Simulation summary

Within DFT-LDA, a 5-layer stack of BN in Ab Ba Ac Ba Ab stacking (sites lettered from the bottom, anions in capitals) (remark: not checked against measurements) is found to have an avg. ESP at layer 2 atoms minus avg. ESP at layer 1 atoms (bottom-up numbering) of 19.6 mV, an avg. ESP at layer 3 atoms minus avg. ESP at layer 2 atoms (bottom-up numbering) of 139.1 mV, an avg. ESP at layer 4 atoms minus avg. ESP at layer 3 atoms (bottom-up numbering) of -139.1 mV and an avg. ESP at layer 5 atoms minus avg. ESP at layer 4 atoms (bottom-up numbering) of -19.6 mV.